{"formula": "Cu native-oxide surrogate, Cu2O(100) with 5.6 bridging OH per square nanometer", "case": "reaction O-H* + MoCl5 → O-MoCl4* + HCl at a full inhibitor layer of bis(dimethylamino)dimethylsilane (bound by SiMe2(NMe2)2 + H* → SiC4H12N* + C2H7N; 1.4 per nm²), 1.43 nm² cell, gas at 10 Pa", "xc": "transition-state theory on rev-vdW-DF2//r2SCAN+rVV10", "remark": "not checked against measurements; with estimated vibrations", "Arrhenius activation energy for product desorption into the gas phase at 400 °C [eV]": 0.34, "log10 of the desorption rate constant of the gaseous product in s⁻¹ at 400 °C": 12.9}
{"formula": "hydroxylated α-cristobalite SiO2(101) (single silanols, 4.9 OH/nm²)", "case": "N atom (in a molecule with no bond to the surface; bonded to 2 C and Hf; one of 4 alike) of intact adsorbed Hf(NEtMe)4, coverage 0.61 per nm²", "xc": "HSE06 ΔSCF on r2SCAN+rVV10 geometries", "remark": "not checked against measurements; at best metastable, as a reacted form is lower", "nitrogen 1s core-level shift (CLS) from the N site with 2 C and one Hf as nearest neighbours in an isolated Hf(NEtMe)4 molecule [eV]": 0.22}
{"formula": "bare Ru(0001)", "case": "band of the symmetric Ru-N stretch of NH2 bonded to two Ru (mixed with the skeletal bend at Ru bonded to N and 9 Ru; one mode per cell) at the reacting site after the step NH3 → NH2* + H* (NH3 dissociates at a bond to H), 1.0 nm² cell", "xc": "DFT-PBEsol", "remark": "the product may have lower forms", "avg. bond length (stretching bonds) [angstrom]": 2.085}
{"formula": "the second transition state in the aqueous cleavage of the Ge-O bond of Ge(GeH3)3-OH (a cluster model of germanium) by H2O2 (keeping its O-O bond)", "case": "3 further explicit waters, etchant at 1 mol/L, associative path; at this point: Ge-O breaks and 2 H transfers", "xc": "B3LYP-D4/C-PCM", "Ge–O distance to the leaving group [angstrom]": 2.048, "magnitude of the unstable-mode frequency [cm-1]": 172}
{"formula": "clean tungsten (110) surface", "case": "reaction Ru(chd)(CO)3 → C9H7O3Ru* + H* (by C-H scission; Ru(chd)(CO)3 = tricarbonyl(1,3-cyclohexadiene)ruthenium), 1.13 nm² cell", "xc": "rev-vdW-DF2//r2SCAN+rVV10", "remark": "r2SCAN+rVV10 missed its lab check on barriers", "activation barrier from the adsorbed state [eV]": 1.65, "transition-state energy relative to the separated reactants [eV]": -3.39}
{"formula": "(001)-oriented rock-salt MgO/BeO superlattice", "case": "1 and 1 cation planes in turn, stress-free, space group P21, pseudocubic axes a ≤ b", "xc": "DFT-PBEsol", "remark": "the same calculation in r2SCAN+rVV10 missed its lab check; the rock-salt cell is probably only metastable", "soft TO mode frequency for E ∥ a [cm-1]": 227, "wavenumber of the soft transverse optical phonon polarised along b [cm-1]": 313, "frequency of the soft mode polarized along c [cm-1]": 393, "proportion of the ionic dielectric response along a arising from the soft phonon": 0.13, "soft-mode fraction of the ionic dielectric constant along b": 0.21, "fraction of the c-axis ionic permittivity due to the soft mode": 0.33}
{"formula": "the reaction Ir(EtCp)(cod)* → Ir(cyclo[CH2CH2CHCHCH2CHCHCH])(EtCp)* + H* on Al/Ir-terminated IrAl(110) precovered with 4.5 Al per nm²", "case": "1.79 nm² cell, cod: 1,5-cyclooctadiene", "xc": "RPBE//rev-vdW-DF2", "activation energy (Ea) relative to the adsorbed reactant state [eV]": 0.99, "transition-state energy relative to the gas-phase reactant [eV]": -0.27}
{"formula": "dissociation of adsorbed SiClCH3 into SiCH3* and Cl* on Si-terminated t-WSi2(112) (tetragonal)", "xc": "RPBE//rev-vdW-DF2", "remark": "not checked against measurements", "surface reaction energy ΔE, each adsorbate in its own cell [eV]": -0.39}
{"formula": "AbA BcB-stacked Janus bilayer MoSSe (Se-Mo-S/S-Mo-Se)", "case": "sites lettered from the bottom, anions in capitals, doped by two symmetric gates, carriers at 300 K, atoms held fixed", "xc": "rev-vdW-DF2 with spin-orbit coupling", "remark": "not checked against measurements", "fraction of carriers in layer 1 from the bottom at an electron density of 0.3×10¹³ cm⁻²": 0.65, "fraction of carriers in layer 2 from the bottom at an electron density of 0.3×10¹³ cm⁻²": 0.35, "fraction of carriers in layer 1 from the bottom at an electron density of 1×10¹³ cm⁻²": 0.63, "fraction of carriers in layer 2 from the bottom at an electron density of 1×10¹³ cm⁻²": 0.37, "fraction of carriers in layer 1 from the bottom at an electron density of 3×10¹³ cm⁻²": 0.59, "fraction of carriers in layer 2 from the bottom at an electron density of 3×10¹³ cm⁻²": 0.41}
{"formula": "Al", "sg": "Fm-3m", "case": "open [11-2] step on the (111) surface, unreconstructed, one layer high, from the vicinal (354) surface with terraces 11.4 Å wide", "xc": "LDA on rescaled PBEsol geometries", "remark": "the same calculation in r2SCAN+rVV10 missed its lab check", "energy to form one repeat length of step edge [meV]": 476, "step formation energy β per unit length [meV/Å]": 97.4}
{"formula": "In_B–H_ad complex in free-standing monolayer h-BN", "xc": "DFT-HSE06", "remark": "the conduction band edge is a weakly bound state; such values missed their lab check", "(0/+1) thermodynamic transition level below the conduction band edge [eV]": 5.83, "(-1/0) thermodynamic transition level below the conduction band edge [eV]": 2.70}
{"formula": "w-InN", "case": "substitutional Ge impurity at the In site, charge +1, no free-carrier scattering, 1e20 defects/cm³, averaged over directions", "xc": "r2SCAN + T-matrix and Boltzmann transport", "remark": "this method missed its lab check on dopants that give free carriers; the defect's scattering is probably a little low", "κph at 300 K for a 20 nm phonon-boundary scattering length [W/m·K]": 10.1, "κph at 300 K for a 100 nm phonon-boundary scattering length [W/m·K]": 22.5, "κph at 300 K for a 1000 nm phonon-boundary scattering length [W/m·K]": 43.7}
{"formula": "zinc-blende AlAs", "sg": "F-43m", "case": "Cu on Al's site, charge -2, no free-carrier scattering, 1e20 defects/cm³", "xc": "PBEsol (partly with r2SCAN force constants) + T-matrix and Boltzmann transport", "remark": "the same calculation in r2SCAN missed its lab check on dopants that give free carriers; the defect's scattering is probably a little low", "lattice contribution to the thermal conductivity at 200 K [W/m·K]": 52.6, "lattice contribution to the thermal conductivity at 400 K [W/m·K]": 28.5, "lattice contribution to the thermal conductivity at 600 K [W/m·K]": 19.5}
{"formula": "dissociation step *CCO → *CO + *C on the (110) facet of Mo", "xc": "rev-vdW-DF2", "remark": "not checked against measurements", "surface reaction energy ΔE, each adsorbate in its own cell [eV]": -0.30}
{"formula": "Ti-doped polar orthorhombic ZrO2 (Pca2₁) with Ti on 6.25% of cation sites", "case": "(001) film at +1% biaxial strain, one quasi-random Zr30Ti2O64 cell, uniform polarization reversal through the tetragonal structure", "xc": "DFT-PBEsol", "remark": "not checked against measurements; the tetragonal structure is distorted", "reaction energy of polarization switching, E_final − E_initial, without dopant rearrangement [meV per formula unit]": 2.9, "half of the polarisation reversal 2P_s along the c-axis [μC/cm²]": 48.5}
{"formula": "RuAl(100) slab with one H atom substituted at the Ru site 4.3 Å below its Al-terminated surface", "case": "H sits at the side of the vacancy, whose formation is included", "xc": "RPBE on rescaled rev-vdW-DF2 geometries", "remark": "the same calculation in rev-vdW-DF2 missed its lab check on pure metals", "substitution energy (H taken from gaseous ½ H2, Ru returned to solid Ru) [eV]": 1.49}
{"formula": "the reaction SiBr3* → SiBr2* + Br* on Si-terminated Mo3Si(110)", "xc": "rev-vdW-DF2", "remark": "this method missed its lab check", "activation energy (Ea) relative to the adsorbed reactant state [eV]": 0.19}
{"formula": "Ge_3≡Ge• + H near the Al2O3/Ge(001) interface", "case": "0.3 Å into the Ge from interface 1, the upper (001) face of Ge against Al2O3", "xc": "DFT-HSE06", "remark": "one site in one model; includes a wider rearrangement of the stack; a lower structure may be missing; not checked against measurements", "binding energy (positive = bound) relative to interstitial H located 6.8 Å into the Ge, with the Fermi level at the Ge valence band maximum [eV]": 0.22, "binding energy relative to interstitial H at a depth of 6.8 Å in the Ge (positive if bound) with the Fermi level at Ge midgap [eV]": 0.88, "binding energy Eb vs. H_i located 6.8 Å into the Ge (EF at the Ge CBM, positive = bound) [eV]": 0.92}
{"formula": "slab model of the monoclinic Hf0.5Zr0.5O2 (011) surface (P21/c, free-standing, 8 cation layers)", "case": "Hf and Zr in alternate planes, with 1 × (O replaced by 2 F) on each face per 38 Å² cell", "xc": "r2SCAN+rVV10", "remark": "not checked against measurements", "mean metal–ligand bond distance ⟨d⟩ in metal layer 7 numbered from the termination with the higher vacuum level [angstrom]": 2.128, "mean metal–ligand bond distance ⟨d⟩ in metal layer 8 numbered from the termination with the higher vacuum level [angstrom]": 2.081}
{"formula": "hydroxylated monoclinic HfO2(-111), with 2.3 terminal OH and 2.3 bridging OH per nm²", "case": "band of the skeletal bend at Hf bonded to seven O (mixed with the symmetric Hf-O stretch of OH bonded to two Hf; skeletal bend at Hf bonded to two Cl and four O; 2 modes per cell) at the reacting site after the step O-HfCl3* + H2O → O-HfCl2(OH)* + HCl (earlier: HfCl4 binds at O-H and loses Cl as HCl), 1.3 nm² cell", "xc": "r2SCAN+rVV10", "remark": "the product may have lower forms; less sure, as it couples to atoms that were held", "weight of the assigned motion in the band [%]": 40}
{"formula": "beta-Si3N4", "sg": "P63/m", "case": "interstitial N, charge +1, C1 symmetry, local vibrational mode: the highest of 2, mainly a stretch of N-N", "xc": "HSE06 at r2SCAN's lattice", "remark": "the structure may be metastable in r2SCAN", "harmonic vibrational frequency [cm-1]": 1816}
{"formula": "nonpolar o-phase (Pbcn) ZrO2 (001) film with 2 layers of metal ions and vacuum on both sides", "case": "indexed on a 5.0 × 5.6 × 5.2 Å cell, bare", "xc": "HSE06 on r2SCAN+rVV10 geometries", "remark": "not checked against measurements; the Pbcn crystal isn't quite a minimum; the film left that phase as it relaxed, and what it became depends on the search; the k-mesh can miss a band edge", "ionisation energy (mean of both faces) [eV]": 7.84, "mean electron affinity of the two faces [eV]": 2.23, "calculated VBM–CBM gap (counting any surface states) [eV]": 5.61}
{"formula": "FeB-type HfSi", "sg": "Pnma", "xc": "DFT-r2SCAN", "remark": "not checked against measurements", "a-axis ρ₀λ figure of merit in the constant-mean-free-path approximation [×10⁻¹⁶ Ω m²]": 32.4, "product of bulk resistivity and electron mean free path for current along b, with constant mean free path [×10⁻¹⁶ Ω m²]": 29.1, "product of bulk resistivity and electron mean free path for current along c, with constant mean free path [×10⁻¹⁶ Ω m²]": 33.8, "orientation-averaged ρ₀λ figure of merit in the constant-mean-free-path approximation [×10⁻¹⁶ Ω m²]": 31.7}
{"formula": "InGaZnO4 in the amorphous phase", "case": "O atom (bonded to 1 In, 1 Ga and 2 Zn; 2.98 Å from the defect) at an O vacancy holding one H (charge -1; as H on metal; the missing O was bonded to 1 In and 2 Zn; nearest metals Zn at 1.9 Å, In at 2.2 Å, Zn at 2.4 Å, Ga at 3.0 Å and Zn at 3.5 Å)", "xc": "DFT-r2SCAN", "remark": "such values missed their lab check; a learned potential made the glass; metals trap two of the electrons, and in HSE06 such forms are almost never as stable as charge +1", "¹⁷O quadrupole coupling C_Q (eQV_zz/h) [MHz]": 3.37, "electric-field-gradient (EFG) asymmetry η": 0.34}